Calculated properties

Crystal & Symmetry & System & Theory & Remark & avg. 1NN radial relaxation around the defect (+ outward, − inward) [angstrom] & Maximum host-atom displacement [angstrom] \\
\hline
La$_{8}$SbP$_{3}$Te$_{4}$ & R$\bar{3}$m & neutral tellurium vacancy (VTe) (site 1 of 2), calculated in a cell of 32 atoms & DFT-r2SCAN & - & -0.083 & 0.120 \\
NiRh$_{2}$Al$_{3}$ & P$\bar{3}$m1 & neutral nickel-on-rhodium antisite defect (NiRh), calculated in a cell of 36 atoms & DFT-r2SCAN & - & -0.048 & 0.071 \\
Pb6SnSe4Te3 & Cm & neutral Te-on-Se antisite (site 2 of 4), 42-atom cell & DFT-PBEsol & - & 0.105 & 0.108 \\
GaAl4P4As & Cm & neutral P vacancy (site 1 of 4), 30-atom cell & DFT-r2SCAN & - & -0.174 & 0.244 \\
Ga$_{2}$AlPSb$_{2}$ & I$\bar{4}$m2 & neutral antimony-on-gallium antisite defect (SbGa), calculated in a cell of 30 atoms & DFT-r2SCAN & - & 0.223 & 0.420 \\
SrInClBr$_{2}$ & P2$_{1}$/m & neutral indium-on-bromine antisite defect (InBr) (4-fold site), calculated in a cell of 30 atoms & DFT-HSE06 & doubtful: the cell, or its vacuum, may be too small for this result & 0.275 & 2.260 \\
ScRuGa & P$\bar{6}$2m & neutral gallium-on-scandium antisite defect (GaSc), calculated in a cell of 27 atoms & DFT-r2SCAN & - & -0.033 & 0.086 \\
Li$_{2}$MgZnN$_{2}$ & R3m & neutral magnesium vacancy (VMg), calculated in a cell of 24 atoms & DFT-r2SCAN & - & 0.120 & 0.451 \\